Simulation summary

compound, symmetry, case, theory, calculated band gap [eV]
Al3Zn, -, "(110)-cut slab, thickness ≈ 8 Å, indexed as {100} in the underlying cubic cell, In substituted for the outermost Al", r²SCAN, 0.00
Cu2SnBr6, R-3, -, HSE06+D3, 1.61
Ba3S2Se2Sr3Te2, #10, -, PBEsol+D3(BJ), 1.69
Ta5Ti, #11, -, PBEsol+DMFT, 0.00